{"formula": "molybdenum", "sg": "Im-3m, no. 229", "case": "interstitial H paired with Cu substituting for Mo, supercell of 108 sites, pair distance 3.60 Å, 1 shared host neighbour, H with 4 neighbouring Mo", "xc": "r2SCAN", "shortest H-Mo interatomic distance [Å]": 1.83}
{"formula": "reconstructed bare monoclinic HfO₂(001) with O then replaced by 2 Br at 2.8 per nm²", "case": "recoil ejection of HfBr2 from the surface, whole HfBr₂ group kicked away from the surface along its normal, ligands shared with neighbours included, 3 Hf-O and 2 Br-Hf surface bonds, Hf 2.47 Å below the topmost atom, 1.06 nm² slab cell at 0 K", "xc": "RPBE on r²SCAN geometries", "remark": "not checked against measurements", "frozen-fragment dissociation energy for loss of neutral HfBr₂ [eV]": 12.54}
{"formula": "titanium monosilicide", "sg": "Pnma, no. 62", "case": "Moᵢ diffusion, setting with b shortest and a longest", "xc": "r2SCAN", "Bader charge on Mo in the most stable configuration [e]": -0.39, "magnetic moment of the molybdenum atom in the minimum-energy configuration [Bohr magnetons]": 0, "defect relaxation volume in the ground state [Å3]": 25.5, "shortest Mo-Si distance in the lowest-energy state [Å]": 2.35, "shortest Mo-Ti distance in the lowest-energy state [Å]": 2.49}
{"formula": "amorphous Ga-Zn oxide (Ga:Zn = 1:1)", "case": "Ga atom (neighbours O at 1.86, 1.88 and 1.92 Å; nearest metal Zn at 2.77 Å; 1.89 Å from the defect) with the most spin in its sphere at an O vacancy holding one H (charge 0; as H on metal; the missing O was bonded to 1 Ga and 2 Zn; nearest metals Zn at 1.6 Å, Ga at 1.9 Å, Zn at 1.9 Å, Ga at 3.3 Å and Ga at 3.4 Å)", "xc": "r2SCAN", "remark": "not checked against measurements; a learned potential made the glass; this method's Ga and In couplings were 30 to 70% too small in two measured radicals; the isotropic part lacks core polarization; this form is never the stable one in HSE06", "⁶⁹Ga Fermi-contact hyperfine constant [MHz]": 3102, "principal hyperfine parameter A_ii(⁶⁹Ga), smallest by absolute value [MHz]": 3033, "intermediate-magnitude ⁶⁹Ga A-tensor principal component [MHz]": 3034, "⁶⁹Ga hyperfine principal value (largest in magnitude) [MHz]": 3240}
{"formula": "4H-carborundum", "case": "S_C-Cᵢ complex, C_h site, net magnetic moment 0 μB when the charge is 0 and 1 μB when it is -1", "xc": "DD-r²SCAN", "remark": "it has rearranged away from the named sites", "acceptor ionization energy (0/-) [eV]": 3.11, "(0/-) level's depth below the conduction band minimum [eV]": 0.39}
{"formula": "Pt(111) (clean surface)", "case": "ordered monolayer of the alkyne C20H38 (R-C≡CH → RCC* + ½ H2, R = octadecyl), grafting density 4.28 molecules/nm², 2 per simulation cell", "xc": "optB88-vdW on rev-vdW-DF2 geometries", "remark": "not checked against measurements; noisy by about 0.05 eV", "substrate workfunction (WF) before SAM deposition [eV]": 5.98}
{"formula": "OH-terminated α-cristobalite SiO₂(101) with 4.9 OH nm⁻² as single silanols", "case": "reaction Si-O-H* + AlMe3 → Si-O-AlMe2* + CH4 (next cycle's ligand exchange; following O-H* + SiCl4 → O-SiCl3* + HCl and then O-SiCl3* + H2O → O-SiCl2(OH)* + HCl and then O-SiCl2(OH)* + H2O → O-SiCl(OH)2* + HCl and then O-SiCl(OH)2* + H2O → O-Si(OH)3* + HCl; the grafted Si is bonded to one O of the surface), 1.63 nm² surface cell", "xc": "rev-vdW-DF2//r²SCAN+rVV10", "remark": "r2SCAN+rVV10 missed its lab check on barriers", "reaction barrier with respect to the adsorbed initial state [eV]": 0.48, "transition-state energy relative to the separated reactants [eV]": -0.58, "activation barrier for the reverse reaction, starting from the adsorbed products [eV]": 1.55}
{"formula": "OH adsorbed on Rh(211) precovered with 1.7 acac per nm²", "case": "1.78 nm² cell, acac: acetylacetonate", "xc": "rev-vdW-DF2", "remark": "this method missed its lab check on clean surfaces; the clean surface's cell may differ in width", "change in E_ads with respect to the pristine surface (positive = less strongly bound) [eV]": 0.02}
{"formula": "Sn-alloyed polar Pca2₁ ZrO₂ with Sn on 6.25% of cation sites", "case": "biaxially strained (+2%) (001) film, one Zr₃₀Sn₂O₆₄ special quasi-random supercell, monodomain state, direction 1 the long axis and direction 3 the polar axis, with P measured from fluorite", "xc": "r²SCAN+rVV10", "clamped-ion piezoelectric coefficient e33 [C/m2]": 0.58, "piezoelectric tensor component e33, internal-displacement contribution [C/m2]": -3.00, "clamped-ion component C33 of the elastic tensor [GPa]": 407}
{"formula": "metallic silver", "sg": "Fm-3m, no. 225", "case": "freestanding [111]-oriented nanowire, 1.31 nm in diameter,, 55-atom repeat unit, axial transport at 300 K", "xc": "RPBE on rescaled r²SCAN geometries", "remark": "not checked against measurements", "ballistic electrical conductance for a chemical potential shift of -0.2 eV [G₀]": 9.16, "ballistic electrical conductance for a chemical potential shift of +0.1 eV [G₀]": 10.8}
{"formula": "In₂O₃ in the amorphous state", "case": "O atom (bonded to 4 In; 3.28 Å from the defect) at interstitial H (charge +1; as a hydroxyl; nearest metals In at 2.6 Å, In at 2.7 Å, In at 3.1 Å, In at 3.3 Å and In at 3.4 Å)", "xc": "r2SCAN", "remark": "such values missed their lab check; a learned potential made the glass; includes a lasting rearrangement of the glass", "¹⁷O quadrupole coupling constant (C_Q) [MHz]": -1.85, "quadrupole asymmetry parameter η": 0.84}
{"formula": "the reaction Ni(dmap)2* + H* → Ni(dmap)* + Hdmap* on Al-terminated Ni2Al3(10-11)", "case": "Hdmap: 1-dimethylamino-2-propanol, dmap: 1-dimethylamino-2-propoxide", "xc": "optB88-vdW//rev-vdW-DF2", "remark": "the same calculation in rev-vdW-DF2 missed its lab check; the barrier may be far too high, as the path may not begin at the reactant's lowest pose; an earlier saddle may be higher", "activation energy relative to the separately adsorbed reactants [eV]": 1.97}
{"formula": "Si(110) surface with each topmost Si atom bonded to one F atom", "case": "etch step (*Si)(*SiF)2SiF + Cl(g) → (*Si)(*SiF)SiClF + *SiF• (Cl• breaking the Si-Si chain bond), 1.25 nm² supercell", "xc": "r²SCAN+rVV10", "remark": "other bonds change too; the saddle covers only a later part of the step; the saddle may be that of another motion", "Si-Cl distance at the transition state (a bond that the reaction forms) [Å]": 2.04, "TS bond distance of the Si–Si bond cleaved in the reaction [Å]": 3.85, "lower limit of the transition-state imaginary vibrational frequency [cm^-1]": 451}
{"formula": "an extra K atom in amorphous HfSiO4", "case": "charge +1, Fermi level at mid-gap, mean over cells' lowest sites", "xc": "DD-PBE0 on r²SCAN geometries", "remark": "not checked against measurements; a learned potential made the glass; the glass settled further in some cells", "dissolution energy with respect to a free K atom [eV]": -4.00}
{"formula": "thermal ALD of Ru on Ru(10-11) from Ru(cymene)(chd), then N2H4", "case": "doses: 10 Pa for 2 s then 100 Pa for 10 s, with 5 s purges, chd: 1,3-cyclohexadiene, cymene: p-cymene", "xc": "a mean-field microkinetic model on rev-vdW-DF2 (worse than guessing on published processes)", "remark": "this model missed its lab check; the model has no sink for the precursor's carbon, so any that stays limits growth; no sign that the precursor is stable; rests on which adsorbates are assumed to crowd each other; the precursor may go on decomposing, so the real window may end far lower; the film may be impure", "upper temperature limit of the ALD window (scanned from 50 to 400 °C) [°C]": 400}
{"formula": "B-diniobium pentoxide", "sg": "C2/c, no. 15", "case": "Crᵢ defect", "xc": "HSE06", "remark": "a lower state may be missing; this method missed its lab check on levels", "zero-phonon line for electron capture in charge state +4 [eV]": 2.75, "lattice relaxation energy for electron capture by the +4 charge state [eV]": 1.21, "avg. phonon energy (e⁻ capture at q = +4) [meV]": 77, "Huang–Rhys factor (lower bound) for electron capture in the +4 charge state": 15.7, "classical electron capture barrier ΔE_b (initial charge +4) [eV]": 0.48, "PL peak position for radiative electron capture by the +4 charge state [eV]": 1.53}
{"formula": "pristine GaN (10-10) facet", "case": "surface Ga atom (bonded to 4 N, and to Al of the adsorbate; 1.1 Å below the adsorbate-free surface's top heavy atom) beside reacted AlMe2(OiPr) (split into C4H10AlO (on Ga and N) and CH3 (on Ga)), areal coverage of 1.01 per square nanometer", "xc": "r²SCAN on r²SCAN+rVV10 geometries", "remark": "other products may be lower", "ground-state q_Bader(Ga) [e]": 1.55, "QTAIM charge of Ga in the presence of the core hole, including the hole's charge [e]": 1.86}
{"formula": "am-Al₂O₃ with a surface OH concentration of 7.2 per nm²", "case": "C atom (bonded to 3 H and O; C-O 1.44 Å) of intact adsorbed SiPh(OMe)3, areal coverage of 0.45 per square nanometer", "xc": "HSE06 ΔSCF on r²SCAN+rVV10 geometries", "remark": "not checked against measurements; one small patch, and a learned potential made the glass; the surface is metastable, as it has a lower form", "core-level C 1s binding-energy shift (relative to C bonded to 3 H and O in gaseous SiPh(OMe)3, 1.42 Å from its heavy neighbour) [eV]": -0.17}
{"formula": "shorted MIM capacitor with a wurtzite Al₀.₆₇Sc₀.₃₃N(0001) dielectric and Pt(111) electrodes", "case": "8 cation planes thick, ordered alloy with zigzag chains of the rarer cation, fcc Pt strained to fit the film, single domain, with 1/3 O added for each outermost cation at its top interface, polarized toward the top interface", "xc": "r²SCAN+rVV10", "remark": "not checked against measurements; an interface reacted", "electric field across the film thickness (negative when opposing the polarisation) [MV/cm]": -4.2}
{"formula": "O diffusion along the coincidence interface between Mo (110) and the N-terminated (0001) face of WC-type TaN", "case": "domain-matched at 15:14 surface unit cells, 0.4° twist, TaN carrying strains of 1.4% and -0.7%", "xc": "r2SCAN", "remark": "this method missed its lab check; an idealized interface; metastable, as the host can rebuild around the defect", "energy difference between interstitial O and the most stable state of O there [eV]": 0.00}
{"formula": "clean β-Si₃N₄(0001) surface", "case": "surface Si atom (bonded to 3 N, and to Mo of the adsorbate; 0.1 Å below the adsorbate-free surface's top heavy atom) beside reacted Mo(CO)6 (split into C5MoO5 (on N and Si) and CO (on N and Si)), areal coverage of 0.67 per square nanometer", "xc": "r²SCAN+rVV10", "remark": "the surface is metastable, as it has a lower form; other products may be lower", "length of the shortest silicon–nitrogen bond [Å]": 1.76, "longest Si–N bond [Å]": 1.83, "bond length between surface Si and adsorbate Mo [Å]": 2.51}
{"formula": "magnesium monoxide", "case": "B_Mg-N_O complex, q = 0, point group Cs", "xc": "HSE06 at r²SCAN's lattice", "bond length r(B–N) in the defect centre [Å]": 1.412}
{"formula": "bare tetragonal SrTiO3(001), SrO-ended", "case": "ordered monolayer of the phosphonic acid C10H6F17O3P (R-PO(OH)2 → RPO3H* + H*, R = 1H,1H,2H,2H-perfluorodecyl, H* on a surface anion), 3.3 molecules per nm², 1 per cell", "xc": "r²SCAN+rVV10 on rev-vdW-DF2 geometries", "remark": "this kind of calculation missed its lab check; such changes were mostly too negative; protons moved, so the layer isn't quite the equation's product; includes a rearrangement of the surface", "ΔΦ (vacuum level shift, no band bending) [eV]": 3.19}
{"formula": "reaction [Sn(NH₂OH)(H₂O)₄]²⁺ + NH₂OH ⇌ [Sn(NH₂OH)₂(H₂O)₂]²⁺ + 2 H₂O in aqueous solution", "case": "ligand, in any protonation state: hydroxylamine", "xc": "DLPNO-CCSD(T)/CBS//B3LYP-D4 plus ωB97M-V/SMD solvation with no outer waters", "remark": "the same calculation in ωB97M-V/SMD missed its lab check; the method's mean absolute error on like measurements is 9.5 log units", "log K for binding at 25 °C": 4.7}